| Formula | Symmetry | Case | Theory | Result |
|---|---|---|---|---|
| 6H-SiC | P6₃mc | (0001) biaxial strain, ε = +1.5% | SevenNet-l3i5 (machine-learned potential) | energy relative to the unstrained structure 7.154 meV per atom; half-trace of the in-plane stress tensor (compression negative) 7.145 GPa |
| In₃AlN₂Sb₂ | Pmm2 | -2.4% uniaxial deformation along [010], cell otherwise fixed | PET-MAD-S 1.6 (machine-learned potential) | energy relative to the unstrained structure 4.462 meV per atom; uniaxial stress (tension positive) -2.757 GPa |
| Mg₂SnGeN₄ | Pc | uniaxially strained by -2% along [001] | PET-MAD-S 1.6 (machine-learned potential) | energy relative to the unstrained structure 3.221 meV per atom; uniaxial stress (tension positive) -3.907 GPa |
| β-Sn₃N₄ | - | uniaxially strained by +1.5% along [0001] | DFT (PBE) | energy relative to the unstrained structure 2.347 meV per atom; uniaxial stress (tension positive) 2.993 GPa |